Computed values

Compound & Symmetry & Functional & Result & experiment \\
\hline
monoclinic (NO$_2$F)$_2$(ClF) & Pm, No. 6 & r²SCAN & formation energy -0.45 eV/atom & - \\
hexagonal AcBr$_2$F & P6$_3$/mmc, No. 194 & r2SCAN+rVV10 & density 5.85 g/cm³; energy above competing phases 8 meV/atom; cohesive energy 5.05 eV/atom & - \\
cubic Ge$_{23}$Si$_4$ & Fd$\bar{3}$m, No. 227 & r²SCAN & electronic permittivity 15.37 & - \\
NaSH & Cmc21 & r2SCAN+rVV10 & formation energy -0.79 eV/atom & NaSH (R-3m): formation enthalpy = -0.817 eV/atom (298 K) \\
NbAs & P-6m2 & r²SCAN & density 7.92 g/cm³; energy above competing phases 6 meV/atom; cohesive energy 5.44 eV/atom; states at Fermi level 0.18 per eV per atom & NbAs (tetragonal, I41md): density = 7.93 g/cm³ \\
NbS2Br2 & C2/m & r2SCAN+D4 & density-of-states mass of the electrons 1.35 mₑ; electrons' least distance to the next band, among the states near their edge 0.47 eV; electron mass in the lightest direction 0.78 mₑ; electron mass in the heaviest direction 2.79 mₑ; electrons' distance to the next band at their edge 0.63 eV; density-of-states mass of the holes 5.08 mₑ & - \\
trigonal Rb$_2$Ge$_2$Si$_2$O$_7$ & P$\bar{3}$m1, No. 164 & HSE06 & calculated least direct gap 4.86 eV & - \\
LuAgCd2Se4 & P3m1 & r2SCAN+rVV10 & magnetic moment 0.00 μB/atom & - \\